Simulation summary

rhombohedral Fe3S8 in R-3 by PBEsol+DMFT → maximum long-time d-shell magnetic moment in the paramagnetic phase 0.412 Bohr magnetons, maximum instantaneous local moment of a d shell 1.565 Bohr magnetons
tetragonal Al3Co4Sc in P4/mmm, neutral scandium monovacancy, 32-atom cell by PBEsol+DMFT → maximum long-time d-shell magnetic moment in the paramagnetic phase 0.106 Bohr magnetons, maximum instantaneous local moment of a d shell 1.364 Bohr magnetons
GaPt3, thin (101)-oriented layer, about 9 Å thick, with Co for the outermost Pt by PBEsol+DMFT → maximum long-time d-shell magnetic moment in the paramagnetic phase 1.756 Bohr magnetons, maximum instantaneous local moment of a d shell 1.927 Bohr magnetons
orthorhombic MoWVTa in Cmmm by PBEsol+DMFT → maximum long-time d-shell magnetic moment in the paramagnetic phase 0.129 Bohr magnetons, maximum instantaneous local moment of a d shell 1.799 Bohr magnetons, m*/m_band 1.096
tetragonal ZnIr2Fe in P4/mmm, platinum incorporated on the iridium sublattice, 1 in 16 by PBEsol+DMFT → maximum long-time d-shell magnetic moment in the paramagnetic phase 1.450 Bohr magnetons, maximum instantaneous local moment of a d shell 2.212 Bohr magnetons
trigonal NbRb2F6 in P-3m1 by PBEsol+DMFT → maximum long-time d-shell magnetic moment in the paramagnetic phase 0.927 Bohr magnetons, maximum instantaneous local moment of a d shell 1.335 Bohr magnetons
rhombohedral Zn3Ni2Pd2(110) slab in R-3m, 10.5 Å film by PBEsol+DMFT → maximum long-time d-shell magnetic moment in the paramagnetic phase 0.141 Bohr magnetons, maximum instantaneous local moment of a d shell 0.938 Bohr magnetons, m*/m_band 1.365
MnCo2Sn in Fm-3m by PBEsol+DMFT → maximum long-time d-shell magnetic moment in the paramagnetic phase 3.562 Bohr magnetons, maximum instantaneous local moment of a d shell 3.710 Bohr magnetons
monoclinic Pb2RuLiO6 in P21/c, chlorine incorporated on the oxygen sublattice (site 3 of 3), 1 in 24 by PBEsol+DMFT → maximum long-time d-shell magnetic moment in the paramagnetic phase 0.967 Bohr magnetons, maximum instantaneous local moment of a d shell 1.853 Bohr magnetons
monoclinic VMgI4 in P2/m, ultrathin sheet, 2 layers by PBEsol+DMFT → maximum long-time d-shell magnetic moment in the paramagnetic phase 3.022 Bohr magnetons, maximum instantaneous local moment of a d shell 3.110 Bohr magnetons
rhombohedral perovskite NiLaO3, hydrogen incorporated on the oxygen sublattice, 1 in 24 by PBEsol+DMFT (remark: doubtful: the cells may differ in a second way, such as a distortion that only some of them made, so their differences needn't come from the stated change) → maximum long-time d-shell magnetic moment in the paramagnetic phase 1.203 Bohr magnetons, maximum instantaneous local moment of a d shell 1.562 Bohr magnetons
monoclinic MnSc2S4 in C2/m, nitrogen incorporated on the sulfur sublattice (4-fold site), 1 in 16 by PBEsol+DMFT → maximum long-time d-shell magnetic moment in the paramagnetic phase 4.740 Bohr magnetons, maximum instantaneous local moment of a d shell 4.769 Bohr magnetons
rhombohedral Cu6Ni6MnSc3 in R3 by PBEsol+DMFT → maximum long-time d-shell magnetic moment in the paramagnetic phase 3.533 Bohr magnetons, maximum instantaneous local moment of a d shell 3.687 Bohr magnetons
MnPd8 in I4/mmm, (100) surface, 8.2 Å film by PBEsol+DMFT → maximum long-time d-shell magnetic moment in the paramagnetic phase 4.183 Bohr magnetons, maximum instantaneous local moment of a d shell 4.252 Bohr magnetons
dhcp FeH by PBEsol+DMFT → maximum long-time d-shell magnetic moment in the paramagnetic phase 1.478 Bohr magnetons, maximum instantaneous local moment of a d shell 2.201 Bohr magnetons
M-type TaLuO4, chromium incorporated on the lutetium sublattice, 1 in 4 by PBEsol+DMFT → maximum long-time d-shell magnetic moment in the paramagnetic phase 2.959 Bohr magnetons, maximum instantaneous local moment of a d shell 3.085 Bohr magnetons
NbW2MoCo8 in P-4m2, Bi substituting for W, 1 in 4 by PBEsol+DMFT → maximum long-time d-shell magnetic moment in the paramagnetic phase 0.393 Bohr magnetons, maximum instantaneous local moment of a d shell 1.804 Bohr magnetons
cubic AlNi2Sc in Fm-3m by PBEsol+DMFT → maximum long-time d-shell magnetic moment in the paramagnetic phase 0.084 Bohr magnetons, maximum instantaneous local moment of a d shell 1.000 Bohr magnetons, m*/m_band 1.240
rhombohedral MnCa2I6 in R-3, ultrathin sheet, 1 layer by PBEsol+DMFT → maximum long-time d-shell magnetic moment in the paramagnetic phase 4.875 Bohr magnetons, maximum instantaneous local moment of a d shell 4.888 Bohr magnetons
rhombohedral Al3CrMg2S8 in R-3m, neutral magnesium monovacancy, 28-atom cell by PBEsol+DMFT → maximum long-time d-shell magnetic moment in the paramagnetic phase 3.194 Bohr magnetons, maximum instantaneous local moment of a d shell 3.410 Bohr magnetons
chalcopyrite CdGeP2, vanadium incorporated on the cadmium sublattice, 25% V by PBEsol+DMFT → maximum long-time d-shell magnetic moment in the paramagnetic phase 2.835 Bohr magnetons, maximum instantaneous local moment of a d shell 3.079 Bohr magnetons
orthorhombic FeAsO4 in Pmn21 by PBEsol+DMFT (remark: not the ground state) → maximum long-time d-shell magnetic moment in the paramagnetic phase 4.723 Bohr magnetons, maximum instantaneous local moment of a d shell 4.749 Bohr magnetons
cubic V3Zr3C in Fd-3m, tin incorporated on the vanadium sublattice (site 2 of 2), 1 in 12 by PBEsol+DMFT → maximum long-time d-shell magnetic moment in the paramagnetic phase 0.573 Bohr magnetons, maximum instantaneous local moment of a d shell 2.015 Bohr magnetons
cubic CoLiCs2C6N6 in Fm-3m, neutral nitrogen antisite on the carbon site, 32-atom cell by PBEsol+DMFT → maximum long-time d-shell magnetic moment in the paramagnetic phase 0.691 Bohr magnetons, maximum instantaneous local moment of a d shell 1.349 Bohr magnetons